{"formula": "Pu2OCl3", "sg": "C2/m, monoclinic", "xc": "r²SCAN+U", "mean atomic volume [Å^3/atom]": 24.4}
{"formula": "CaLa3Al8", "sg": "P3m1, trigonal", "xc": "r²SCAN", "mean atomic volume [Å^3/atom]": 22.2}
{"formula": "Dy8CoGa3", "sg": "P63mc, hexagonal", "xc": "r²SCAN", "mean atomic volume [Å^3/atom]": 24.7}
{"formula": "NaThCoH6", "sg": "F-43m", "xc": "r²SCAN", "mean atomic volume [Å^3/atom]": 9.4}
{"formula": "VPt12Zn3", "sg": "P4/mmm, tetragonal", "xc": "r²SCAN", "mean atomic volume [Å^3/atom]": 14.7}
{"formula": "Sm3Tb(PO4)4", "sg": "Cm, monoclinic", "xc": "r²SCAN", "mean atomic volume [Å^3/atom]": 12.5}
{"formula": "Ca6Mg7", "sg": "R-3m, rhombohedral", "xc": "r²SCAN", "mean atomic volume [Å^3/atom]": 31.0}
{"formula": "NbFe2B4", "sg": "Immm", "xc": "r²SCAN", "mean atomic volume [Å^3/atom]": 8.7}